First-principles data

Co_Al substitutional defect at the coincidence-site interface of NiAl(110) and Ta-terminated WC-structured TaN(0001) (one solute atom per 1.51 nm², matched at 13:20 surface cells, rotated by 16.1°, TaN strained by 1.5% and -0.6%) was studied in DFT-PBEsol (remark: not checked against measurements; an idealized interface, with no sites tried inside the TaN), where its minimum segregation energy over all sites, relative to a substitutional site in bulk NiAl (negative if bound) equals -1.03 eV.
Within r²SCAN+rVV10, the etch step (*Si)GeCl3 + *Ge-Cl → *Si + *Ge + GeCl4(g) (GeCl4 leaving, with a neighbour's Cl; once the site has reacted with 2 Cl2) on Cl-covered Si0.5Ge0.5(100) surface (2×1, 1 Cl on each dimer atom) (at the Ge that starts bonded to Cl at 2.18, Cl at 2.18, Cl at 2.19, Cl at 2.78 and Si at 2.53 Å, whose 2.53 Å bond breaks, 1.22 nm² cell) (remark: includes the strain of a crowded layer; one random arrangement of the alloy; the saddle covers only a later part of the step; so low a frequency is only rough) is found to have a lower limit of the transition-state imaginary vibrational frequency of 182 1/cm.
The reaction Si-H + HBr → Si-Br + H2 of one molecule with one Si-H bond in silicon-rich hydrogenated amorphous silicon nitride (SiN:H) with 13% H (modelled as Si52N56H16) (at one 1.48 Å bond picked as typical, with the attacked Si bonded to 1 H and 3 N, and the leaving H to 1 Si) was studied in r²SCAN on r²SCAN+rVV10 geometries (remark: the same calculation in r2SCAN+rVV10 missed its lab check on reaction energies; the glass is a bond-switching model; the molecule splits at another bond first), where its reaction energy (relative to the gas-phase molecule and pristine glass, by-product in the gas phase, negative if exothermic) equals -0.52 eV.
Within G0W0@ωB97X-D3(BJ)//ωB97X-D3(BJ), gaseous NiFCl (name: chlorofluoronickel) (remark: not checked against measurements) is found to have a binding energy of occupied level 13 counted down from the HOMO, degenerate levels counted once of 25.3 eV and a binding energy of occupied level 14 counted down from the HOMO, degenerate levels counted once of 35.6 eV.
Vacancy-mediated migration of Mo in HfB2 in P6/mmm, no. 191 (on Hf's site, paired with a vacancy of Hf, rich limits set by the pure elements or spontaneous vacancies, ignoring other compounds) was studied in RPBE on r²SCAN geometries (remark: the same calculation in r2SCAN missed its lab check; may not be converged with the cell's size; a lower path may be missing; diffusion in real samples may be far faster), where its Hf-rich activation energy for diffusion via equilibrium vacancies equals 10.17 eV and its B-rich activation energy for diffusion via equilibrium vacancies equals 7.23 eV.
an excess chlorine atom in a-W2C (mean over cells) was studied in DFT (r2SCAN) (remark: not checked against measurements; the glass itself settled at a saddle, which makes this unsure; a most stable site has a host atom moved to another place, and a lower one may have been missed; a site's energy may be too low, if the glass itself settled; a learned potential made the glass), where its zero-point vibrational energy correction to the activation energy of diffusion equals -0.01 eV.
A C atom (in CHO2; bonded to H and 2 O) of reacted HCOOH (split into CHO2 (on In) and H (on O)) on clean bixbyite In2O3(111) surface (coverage 0.56 per nm²) was studied in PBEsol ΔSCF on r²SCAN+rVV10 geometries (remark: not checked against measurements; other products may be lower; less sure, as electrons probably drifted into a level that the hole pulls down), where its C 1s binding energy shift vs. gaseous HCOOH (reference C bonded to H and 2 O) equals -1.90 eV.
An ordered monolayer of the thiol C6H6S (R-SH → RS* + ½ H2, R = phenyl) on pristine Ni(111) (3.85 molecules per nm², 2 per cell) was studied in BEEF-vdW on rev-vdW-DF2 geometries (remark: not checked against measurements; a ring has leant over, and binds through its carbons), where its grafting energy per molecule from the vapour onto the ungrafted surface (favourable when negative) equals -1.17 eV.
Within DFT (r2SCAN), F diffusion along the coincidence interface of Rh(111) with β-Si3N4(0001) (matched at 25:3 surface cells, rotated by 30°, Si3N4 strained by 2% and 2%) (remark: this method missed its lab check; an idealized interface; metastable, as the host can rebuild around the defect) is found to have an Arrhenius activation energy for diffusion along [-101], including any point-defect formation term of 2.18 eV, an Arrhenius activation energy for diffusion along [1-21], including any point-defect formation term of 2.18 eV, an activation energy in the easiest direction minus the bulk value of -0.28 eV and a difference between grain-boundary and bulk activation energies plus segregation energy (lowest-barrier direction) of -3.55 eV.
SiH2OCH3(ads) on HfSi(210) (Si-term., b < c < a) was studied in optB88-vdW//rev-vdW-DF2 (remark: the same calculation in rev-vdW-DF2 missed its lab check), where its formation energy relative to CH4(g), H2O(g), SiH4(g) and H2(g) equals -1.05 eV.
Zn on Ga's site next to a vacancy of As in CuAu-I ordered InGaAs2 in P-4m2 (an ordered alloy, in its lowest form at each charge) was studied in DD-r²SCAN (remark: not checked against measurements), where its defect relaxation volume for q = 0 equals -12.0 Å3, its dE_f/dε for biaxial strain in the (001) plane, tension positive, q = 0 equals 82 meV/%, its lower limit over orientations of the formation energy vs. tensile strain slope, [100] uniaxial stress in the tetragonal setting, charge 0 equals -27 meV/% and its max ∂E_form/∂ε for uniaxial stress along tetragonal [100], tension positive, maximum taken over orientations, charge state q = 0 equals 107 meV/%.
An N atom (bonded to O and Co, and to 3 Mo of the surface) of intact adsorbed Co(CO)3(NO) on bare Mo(110) (coverage 0.89 per nm²) was studied in RPBE ΔSCF on r²SCAN+rVV10 geometries (remark: its lab check passed, but had no case like this), where its N 1s core-level binding energy (CLBE, Fermi-level reference, aligned to one measured peak) equals 398.97 eV.